First-principles data

r2SCAN meta-GGA run on wollastonite-2M (CaSiO3), (1 0 0) slab, outermost layer O, subsurface Si, 2 O and O, from the bulk band edges finished: IP = 8.34 eV
HSE06 hybrid DFT run on C36H34N2NiO6 (0 1 -1) (P-1), outermost layer H, subsurface H (out of C2OH), H, CH, H, H (out of CH2), C2H (out of C3H2), C (out of CN), N (out of CN), CH (out of C3H2), CH (out of CH2), H, C, C2O (out of C2OH) and 3 H, from the bulk band edges finished: IP = 5.06 eV
HSE06 hybrid DFT run on anti-Ruddlesden-Popper Ba4Bi2O (0 0 1), outermost layer Ba, subsurface Bi, from the bulk band edges finished: IP = 3.67 eV
r2SCAN meta-GGA run on Mg3CdS4 (P-43m), (110) surface, ending in Mg2S2 over MgCdS2, from the bulk band edges finished: IP = 6.64 eV
r2SCAN meta-GGA run on CuTi2O2(PO4)2 (P21/c), (10-2) surface, ending in O over Ti, from the bulk band edges finished: IP = 7.20 eV
HSE06 hybrid DFT run on K3AuSn4 (0 1 0) (Pmmn), outermost layer K, subsurface Sn, from the bulk band edges (remark: The ionisation energy lies outside the usual range, so it may be wrong) finished: IP = 1.87 eV
r2SCAN+rVV10 run on Rb3Sc2Cl9 (10-11) (R-3c), outermost layer Cl (out of RbCl3), subsurface RbCl2 (out of RbCl3), Sc, Cl, RbCl, Cl, Sc, RbCl3, RbCl3 and Sc, from the bulk band edges finished: IP = 7.76 eV
HSE06 hybrid DFT run on Rb4CdBr6 (01-12) (R-3c), outermost layer half a plane of Rb, subsurface Br, from the bulk band edges finished: IP = 5.28 eV
HSE06 hybrid DFT run on Ba2ZnBi2 (0 1 0) (Ibam), outermost layer Ba, subsurface Bi, from the bulk band edges finished: IP = 3.02 eV
HSE06 hybrid DFT run on NiSnF6 (01-12) (R-3), outermost layer half a plane of F, subsurface 2 F and NiSn, from the bulk band edges finished: IP = 10.51 eV
HSE06 hybrid DFT run on SiS2 (1 0 0) (P21/c), outermost layer S, subsurface S and Si, from the bulk band edges finished: IP = 7.19 eV
HSE06 hybrid DFT run on Rb3W2Cl9 (10-11) (P63/mmc), outermost layer Cl, subsurface Rb, from the bulk band edges finished: IP = 5.34 eV
r2SCAN meta-GGA run on wurtz-stannite Cu2MgSiSe4 (1 2 0), outermost layer CuSe, subsurface MgSe and Se, from the bulk band edges finished: IP = 4.96 eV
r2SCAN meta-GGA run on Ti2FeNiSb2 (R3m), (0001) surface, ending in Sb over Ni, from the bulk band edges finished: IP = 5.15 eV
HSE06 hybrid DFT run on monoclinic CoAs2 (0 1 0), outermost layer As, subsurface Co, from the bulk band edges finished: IP = 5.40 eV
HSE06 hybrid DFT run on Ba3Sc(CO3)F7 (0 1 0) (Cmcm), outermost layer Sc, subsurface 4 F and 2 Ba, from the bulk band edges finished: IP = 6.84 eV